crystal & space group & case & theory & remark & N(E) within ~0.4 eV of EF [states/eV per atom] \\
\hline
Ti3IrSi4 & Pm & Ge_Si center (site 2 of 4), with 6.25% germanium & vdW-DF & doubtful: the average over energy may be far from the value at the Fermi level itself, and can even change the other way & 0.555 \\
Pt3TeSe5 & P31m & - & r²SCAN & - & 0.263 \\